Computed values

r²SCAN+rVV10 run on a free-standing (011) film of 8 cation layers cut from polar orthorhombic (Pca21) HfO2, polar axis c, with 3 × (O replaced by NH) on each face per 37 Å² cell (remark: not checked against measurements; it may have no barrier to the lower form; sensitive to the arrangement of H; only metastable) finished: electron potential energy in vacuum outside the positive polar surface minus that outside the negative one = -0.86 eV
r²SCAN+rVV10 run on substrate-free Hf0.5Zr0.5O2 film with a thickness of 6 cation layers, cut parallel to the (100) plane of the polar Pca21 crystal, c as the polar axis, Hf layers alternating with Zr layers, each surface carrying 2 adsorbed H2O per 26 Å² (remark: not checked against measurements; sensitive to the arrangement of H) finished: electron potential energy in vacuum outside the positive polar surface minus that outside the negative one = -0.36 eV
r²SCAN on r²SCAN+rVV10 geometries run on substrate-free ZrO2 film with a thickness of 3 cation layers, cut parallel to the (111) plane of the polar Pca21 crystal, 4 adsorbed H2O per face in a 46 Å² cell, negative face given 1 H⁺ taken from the positive face, polar direction c (remark: not checked against measurements; some molecules are loosely bound and turn easily; sensitive to the arrangement of H) finished: electron potential energy in vacuum outside the positive polar surface minus that outside the negative one = 0.72 eV